Calculated properties

formula	system	functional	remark	log10 of the zero-point-corrected forward rate per second (at 125 °C)	log10 of the zero-point-corrected forward rate per second (at 400 °C)
near-interface dangling-bond defect on a Si atom bonded to three C atoms, in SiO₂ on the polar (0001)/(000-1) surfaces of 4H-SiC	0.8 Å into the 4H-SiC from interface 1, the Si face, (0001), of 4H-SiC against SiO2, total charge 0, reaction: Si-H → H in one of that atom's back bonds	r²SCAN + transition-state theory with a kT/h prefactor	one path at one site in one model; the same calculation in HSE06 missed its lab check	-28.0	-11.0